Calculated properties

TASK on r2SCAN+rVV10 geometries predicts that a shorted Hf₀.₅Zr₀.₅O₂-based FeCAP (Pca21 phase, (111) orientation) with Pt(111) electrodes (6 cation planes thick, ordered alloy, fcc Pt strained to fit the film, abrupt single-domain model, polarization counted from cubic fluorite, with 1/2 O removed for each outermost cation at its top interface, polarized toward the top interface) (remark: not checked against measurements; an electrode reconstructed; an electrode reconstructed in the reference capacitor) has a change in the top electron barrier on going from the stoichiometric to the off-stoichiometric interface of -0.30 eV.
r2SCAN on r2SCAN+rVV10 geometries gives the reaction Ge-S + HBr → Ge-Br + H-S of one molecule with one Ge-S bond in amorphous GeS₂ network (at a typical Ge–S–Ge linkage of 98°, breaking bond 2.21 Å, target Ge bonded to 4 S, leaving S to 2 Ge) (remark: the same calculation in r2SCAN+rVV10 missed its lab check on reaction energies; a learned potential made the glass; other bonds change too) a ΔEr with respect to the isolated gas molecule and the empty glass host (exothermic if < 0) of 0.25 eV.
r2SCAN+rVV10 gives the reaction Si-O + NH3 → Si-NH2 + H-O of one molecule with one Si-O bond in borosilicate glass with four B to 15 Si (modelled as Si30B8O72) (at one 1.63 Å bond picked for a low transition state and for a low product, with the attacked Si bonded to 4 O, and the leaving O to 1 B and 1 Si at an angle of 137° to the bond, at the transition state) (remark: the glass is a bond-switching model) an imaginary frequency ν‡ with the rest of the glass network frozen of 79 cm^-1, an interatomic distance from the attacked Si center to the leaving-group O of 2.39 Å, a Si–N distance (attacked atom to the molecule's N) of 1.82 Å, a d(N_molecule–H_transferred) of 1.07 Å and an O(leaving)–H(transferred) distance of 1.58 Å.
LC-ωPBE-D3(BJ)/SMD//B3LYP-D4 with no outer waters and a literature proton hydration energy predicts that the solution equilibrium [Cd(C₂H₇NO)(H₂O)₄]^2+ + H₂O <=> [Cd(C₂H₇NO)(OH)(H₂O)₄]^+ + H^+ (water as solvent) (ligand, in any protonation state: ethanolamine) (remark: the same calculation in ωB97M-V/SMD missed its lab check; the method's mean absolute error on like measurements is 4.1 log units) has a −log₁₀ Ka (T = 25 °C) of 14.2.
ωB97X-D3(BJ) predicts that the product complex for the gas-phase ligand-exchange reaction In(CH₃)₃ + SiF₄ → In(CH₃)₂F + SiF₃CH₃ (spin multiplicity 1) has a molar entropy at 298 K and 1 bar referenced to the isolated reactants of -158.4 J/(mol K), an indium–fluorine interatomic distance for the additional bond joining the reactants of 2.30 Å, a Mayer bond order (MBO) of the additional In–F bond linking the reactants of 0.19 and a q_Hirshfeld (first reactant fragment) of 0.37 e.
r2SCAN+rVV10 predicts that a bilayer of GaSe-type Ga2SSe (S-Ga-Ga-Se from the bottom) on PtSe2 in AbC BaaB stacking (registry given bottom first, anions in caps, strained to a shared lattice constant a) (remark: not checked against measurements) has a calculated band gap of 1.47 eV.
HSE06 on r2SCAN geometries gives an O atom (bonded to 1 In, 1 Ga and 2 Zn; 3.21 Å from the defect) at an O vacancy holding one H (charge -1; as H on metal; the missing O was bonded to 2 In and 2 Zn; nearest metals In at 1.7 Å, In at 2.0 Å, Zn at 2.3 Å, Zn at 2.9 Å and Ga at 3.6 Å) in amorphous phase of In-Ga-Zn-O with 5:1:3 cation stoichiometry (remark: such values missed their lab check; a learned potential made the glass; it may ionize in a larger cell; metals trap two of the electrons, and in HSE06 such forms are almost never as stable as charge +1) an electric quadrupole coupling constant C_Q of the O-17 nucleus of -3.47 MHz.
binary-encounter-Bethe (BEB) theory on G0W0 levels//ωB97X-D3(BJ) gives gaseous ReCl3 (name: rhenium trichloride) (remark: not checked against measurements) a total ionization cross section at an incident electron energy of 10 eV of 0.0880 Å², a total ionization cross section at an incident electron energy of 12 eV of 0.505 Å², a total ionization cross section at an incident electron energy of 15 eV of 2.57 Å², a total ionization cross section at an incident electron energy of 20 eV of 6.58 Å², a total ionization cross section at an incident electron energy of 30 eV of 11.5 Å² and a total ionization cross section at an incident electron energy of 50 eV of 15.2 Å².
HSE06 on r2SCAN geometries gives a Ga atom (with a share of the trapped electrons; neighbours O at 1.88, 1.88 and 1.94 Å; nearest metal In at 2.67 Å; 1.5 Å from the defect) at an O vacancy (charge 0; the missing O was bonded to 1 In and 2 Ga; nearest metals Ga at 1.5 Å, In at 1.6 Å, Ga at 2.6 Å, Ga at 3.3 Å and In at 3.4 Å) in amorphous In-Ga oxide (In:Ga = 1:1) (remark: such values missed their lab check; a learned potential made the glass; the sign means little, as η is near 1) a C_Q(⁷¹Ga) of 13.1 MHz and an asymmetry parameter η of the electric field gradient tensor of 0.99.
DFT (r2SCAN) predicts that Pt [Fm-3m] (in tension along [100], other stresses relaxed) (remark: a lower, probably false magnetic state was set aside; past the first instability in r2SCAN) has a frequency of the softest non-translational phonon mode in a small supercell under 7.5% tensile strain (negative values denote imaginary modes) of 1.45 THz, a frequency of the softest non-translational phonon mode in a small supercell under 10% tensile strain (negative values denote imaginary modes) of 1.08 THz, a frequency of the softest non-translational phonon mode in a small supercell under 15% tensile strain (negative values denote imaginary modes) of -1.83 THz and a frequency of the softest non-translational phonon mode in a small supercell under 25% tensile strain (negative values denote imaginary modes) of -3.21 THz.
transition-state theory on r2SCAN+rVV10 gives the reaction O-WCl4* + NH3 → O-WCl3(NH2)* + HCl (co-reactant's ligand exchange; following O-H* + WCl5 → O-WCl4* + HCl; the grafted W is bonded to one O and one OH of the surface) on hydroxylated α-cristobalite SiO₂(101) with 4.9 single silanols per nm² (lateral cell area of 1.63 nm²) (remark: this method missed its lab check on barriers; a lower path may exist; the products lie above the transition state; the saddle may be that of another motion) a log k (base 10, s⁻¹) referenced to the adsorbed state, T = 100 °C of -6.3, a log k (base 10, s⁻¹) referenced to the adsorbed state, T = 200 °C of -1.9, a log k (base 10, s⁻¹) referenced to the adsorbed state, T = 300 °C of 1.0 and a log k (base 10, s⁻¹) referenced to the adsorbed state, T = 400 °C of 3.0.
r2SCAN ΔSCF predicts that a Zn atom (neighbours O at 1.91 and 1.94 Å; H at 1.55 Å; nearest metal Zn at 2.95 Å; 1.55 Å from the defect) at an O vacancy with one H 2.1 Å away (charge -1; as H on metal; the missing O was bonded to 1 Ga and 3 Zn; the metals nearest to the vacant site are Ga at 1.7 Å, Zn at 1.8 Å, Zn at 2.0 Å, Zn at 2.6 Å and Zn at 2.7 Å) in amorphous InGaZnO₄ generated with a cooling rate of 270 K/ps (remark: not checked against measurements; a learned potential made the glass; it may ionize in a larger cell; metals trap two of the electrons, and in HSE06 such forms are almost never as stable as charge +1; includes a lasting rearrangement of the glass; without the cell's charged background, about 0.2 eV higher per unit of positive charge) has a zinc 2p core-level binding energy minus its mean value in the film without defects of 0.15 eV.
r2SCAN+rVV10 gives the band of the Hf-Cl stretch of Cl bonded to Hf (one mode per cell) at the reacting site before the step HfCl3* → HfCl2* + Cl* (earlier: HfCl4 dissociates at its bond to Cl) on adsorbate-free (1̄11) face of monoclinic-phase ZrO₂ (A_cell = 1.3 nm²) (remark: such values missed their lab check in r2SCAN+rVV10) a harmonic frequency of 394 cm^-1.
DFT (r2SCAN) gives an arsenic-for-nitrogen substitution in AlN (spin state with total moment 1 μB for defect charge +3 and 2 μB for defect charge +2) (remark: the spin is unsure; a lower electronic state was found; one vibration describes it poorly; one charge would lose its carrier to a band; such values missed their lab check) an electron–phonon coupling strength (Huang–Rhys factor) in charge state +3, from the geometry of charge state +2 of 13, an effective phonon energy ħΩ in charge state +3, along the +3/+2 configuration coordinate of 37 meV, an electron–phonon coupling strength (Huang–Rhys factor) in charge state +2, from the geometry of charge state +3 of 55, an effective phonon energy ħΩ in charge state +2, along the +3/+2 configuration coordinate of 47 meV and a luminescence band width at 0 K for capture of an electron by the defect with charge +3 of 0.54 eV.
G0W0@ωB97X-D3(BJ)//ωB97X-D3(BJ) gives gaseous Fe(C2Me2)(CO)4 (name: (2-butyne)tetracarbonyliron) (remark: not checked against measurements) a binding energy of occupied level 7, counted from the highest, with levels of like energy grouped of 14.2 eV, a binding energy of occupied level 8, counted from the highest, with levels of like energy grouped of 14.4 eV, a binding energy of occupied level 9, counted from the highest, with levels of like energy grouped of 14.7 eV, a binding energy of occupied level 10, counted from the highest, with levels of like energy grouped of 14.7 eV, a binding energy of occupied level 11, counted from the highest, with levels of like energy grouped of 14.7 eV and a binding energy of occupied level 12, counted from the highest, with levels of like energy grouped of 14.9 eV.
transition-state theory with Eckart tunneling on r2SCAN-D4//ωB97X-D3(BJ) predicts that gas-phase HBr activation by PtCl₂(CO)₂ through oxidative addition to yield PtHBrCl₂(CO)₂ (remark: the same calculation in ωB97M-V missed its lab check on rates; may be far slower at low pressure) has a log10 k_HPL at 100 °C (k in cm³/molecule/s) of -35.3, a log10 k_HPL at 200 °C (k in cm³/molecule/s) of -30.6, a log10 k_HPL at 300 °C (k in cm³/molecule/s) of -27.6 and a log10 k_HPL at 400 °C (k in cm³/molecule/s) of -25.5.
LAK on r2SCAN geometries predicts that a Zn atom (bonded to 5 O; 3.54 Å from the defect) at an O vacancy holding two H (charge +2; as one H on metal and a hydroxyl; the missing O was bonded to 2 In and 1 Zn; nearest metals In at 1.8 Å, Zn at 2.5 Å, Zn at 2.7 Å, In at 2.8 Å and Zn at 3.2 Å) in amorphous phase of In-Ga-Zn-O with 2:1:2 cation stoichiometry (remark: such values missed their lab check; a learned potential made the glass; the structure isn't a minimum in HSE06; includes a lasting rearrangement of the glass; the sign means little, as η is near 1) has an electric quadrupole interaction constant C_Q(⁶⁷Zn) of 17.2 MHz.
r2SCAN ΔSCF on r2SCAN+rVV10 geometries gives a C atom (in CH3; bonded to 3 H, and to Zn of the surface) of reacted GaMe3 (split into C2H6Ga (on F and O) and CH3 (on Zn)) on fluorinated ZnO(101̄0) (wurtzite) with F at 11.9 per nm² (coverage 0.75 × 10¹⁴ cm⁻²) (remark: not checked against measurements; the surface is metastable, as it has a lower form; other products may be lower) a ΔEB(C 1s) relative to gas-phase TMGa (C bound to 3 H and Ga) of 0.32 eV, a ΔEIS(C 1s) vs. C bonded to 3 H and Ga in gaseous GaMe3 of 1.45 eV and a final-state part of the C 1s binding-energy shift vs. C bonded to 3 H and Ga in gas-phase TMGa of -1.13 eV.
DD-PBE0 on HSE06 geometries predicts that a zinc-for-gallium substitution paired with a scandium-for-gallium substitution in GaN (charge 0, spin 1/2, about Cs symmetry, nucleus: Ga with 4 N at 1.94 to 1.95 Å, 4.43 Å from the atom with the most spin, mean of 2 alike) has a spin density integrated over the atom's Voronoi cell of 0.000 electrons.
HISS gives H_i defect in amorphous In-W oxide, cation ratio In:W = 5:1 (realization no. 4 of the 165-atom cell) (remark: a learned potential made the glass; not checked against measurements) a (+1/-1) transition level below the conduction band minimum (most stable site for each charge state, hydride only for charge -1) of -0.48 eV and a +1/-1 transition level depth below the conduction band edge, from the global-minimum site of each charge state of -0.05 eV.
RPBE gives an ordinary bond between two As atoms in the near-interface region of Al₂O₃ on (001)-oriented, As-terminated GaAs (1.5 Å into the GaAs from interface 2, the lower As-terminated (001) face of GaAs against Al2O3, total charge 0, reaction: among the atoms of As-As + H2, a step that breaks As-As, As-H, As-H, O-Al and Al-H and forms As-H, As-H and As-H) (remark: one path at one site in one model; not checked against measurements) an initial-state energy relative to the isolated neutral site and gas-phase H₂ of 0.61 eV and a formation energy of the final state from the neutral site and gas-phase H₂ of 0.35 eV.
RPBE on r2SCAN+rVV10 geometries gives a wurtzite Al₀.₆₇Sc₀.₃₃N(0001) film sandwiched between two Pt(111) electrodes under short-circuit boundary conditions (8 cation planes thick, ordered alloy with zigzag chains of the rarer cation, fcc Pt strained to fit the film, abrupt single-domain model, polarized from bottom to top, with one N vacancy in the layer of cation plane 4 from the bottom, one per 55 Å², neutral cell) (remark: not checked against measurements) a vacancy formation energy E_f (N₂ reference at 0 K, no correction) of 3.11 eV.
G0W0@ωB97X-D3(BJ)//ωB97X-D3(BJ) gives gaseous CdMe2 (name: dimethylcadmium) (remark: not checked against measurements) a binding energy of occupied level 2, counted from the highest, with levels of like energy grouped of 10.7 eV, a binding energy of occupied level 3, counted from the highest, with levels of like energy grouped of 13.3 eV, a binding energy of occupied level 4, counted from the highest, with levels of like energy grouped of 13.6 eV, a binding energy of occupied level 5, counted from the highest, with levels of like energy grouped of 17.4 eV, a binding energy of occupied level 6, counted from the highest, with levels of like energy grouped of 17.6 eV and a binding energy of occupied level 7, counted from the highest, with levels of like energy grouped of 21.6 eV.
harmonic transition-state theory on RPBE//rev-vdW-DF2 predicts that the reaction Co(Me-amd)2* → Co(CH3NC(CH3)NCH2)(Me-amd)* + H* on Co/Si-terminated CoSi(100) precovered with 14.1 Si per nm² (1.56 nm² cell, Me-amd: N,N'-dimethylacetamidinate) (remark: the surface itself rearranges; may be too fast, as any rise to the separated fragments isn't counted) has a decadic logarithm of the forward rate coefficient in s⁻¹ at 200 °C of -3.1, a decadic logarithm of the forward rate coefficient in s⁻¹ at 300 °C of -0.3, a decadic logarithm of the forward rate coefficient in s⁻¹ at 400 °C of 1.6 and a log10 of the reactive uptake coefficient per gas-surface collision at T = 300 °C of -4.6.
r2SCAN+rVV10 with HSE06 band edges + a hydrogenic model with r2SCAN's band mass gives a beryllium-for-bismuth substitution in rhombohedral Bi₂Te₃ (growth conditions chosen to minimise the dopant's formation energy, chemical potentials of -0.92 eV (Be) and -0.67 eV (Bi) referenced to the elements) (remark: not checked against measurements) a formation energy at the VBM for charge state 0 of 1.27 eV.
RPBE on rescaled r2SCAN geometries predicts that a fluorine interstitial in ZrC [No. 225] (F on the C site with the host atom pushed off it, p(F₂) = 1 bar, assuming no compound formation) (remark: not checked against measurements; beyond the dilute limit, so only a formal value) has a log10 of the fluorine solubility (atoms per host atom) at 100 °C of 1.8, a log10 of the fluorine solubility (atoms per host atom) at 400 °C of -0.4 and a log10 of the fluorine solubility (atoms per host atom) at 800 °C of -1.3.
r2SCAN with a full core hole predicts that an O atom (neighbours Ga at 1.86 Å (which has 4 O), Ga at 1.93 Å (5 O), In at 2.06 Å (5 O); 3.76 Å from the defect) at an O vacancy (charge 0; the missing O was bonded to 3 Ga; nearest metals Ga at 1.5 Å, Ga at 1.6 Å, Ga at 2.3 Å, In at 3.5 Å and Ga at 3.7 Å) in a-InGaO (In:Ga = 1:5) (remark: such values missed their lab check; a learned potential made the glass) has an E_onset(with defect) − E_onset(without defect) for the same atom's O K-edge absorption of -0.28 eV and a ΔE_centroid (O K-edge XAS, relative to the same atom without the defect) of 0.11 eV.
HSE06 on r2SCAN geometries gives an O atom (bonded to 4 In at 2.09 to 2.41 Å) in amorphous form of In₂O₃ (quenched, defect-free, sample ID 5) (remark: such values missed their lab check; a learned potential made the glass) an electric quadrupole coupling constant C_Q of the O-17 nucleus of -3.24 MHz.
PBEsol on rescaled r2SCAN geometries predicts that a helium interstitial in AlIr [No. 221] (most favorable site, He coordination: 1 Al, reference state: He(g)) (remark: not checked against measurements; the real crystal is probably full of vacancies, unlike this ideal one) has a solution energy E_sol excluding zero-point energy of 5.67 eV and a dissolution energy with r2SCAN zero-point correction of 5.81 eV.
PBEsol ΔSCF on r2SCAN+rVV10 geometries predicts that a surface Ir atom (bonded to 9 Ir, and to Ti of the adsorbate; 0.1 Å above the adsorbate-free surface's top heavy atom) beside intact adsorbed TiBr4 on bare Ir(111) surface (coverage 0.98 × 10¹⁴ cm⁻²) (remark: its lab check passed, but had no case like this) has an Ir 4f7/2 BE (vs. EF, one-point calibration to experiment) of 60.48 eV and a binding energy offset of the iridium 4f7/2 photoemission peak from the substrate's own peak of -0.32 eV.
RPBE gives O diffusion along the coincidence interface of Mo(110) with Ru(0001) (matched at 15:16 surface cells, rotated by 24.7°, Ru strained by 3% and 0.9%) (remark: the same calculation in r2SCAN missed its lab check; an idealized interface) an interstitial O Em ∥ [1̄11] of 0.79 eV and an interstitial O Em ∥ [11̄2] of 0.79 eV.
HISS + one-dimensional multiphonon theory with HSE06 coupling predicts that a gold-for-hafnium substitution in ZrHfO₄ [No. 7] (spin state with total moment 0 μB for defect charge +1 and 1 μB for defect charge 0) (remark: the host also self-traps holes; near or past the s-wave limit, so it only shows fast capture; such values missed their lab check badly, and real capture can be far faster) has a direct non-radiative multiphonon capture cross-section for holes at 300 K, defect initially in charge state 0 of 4.3e-14 cm².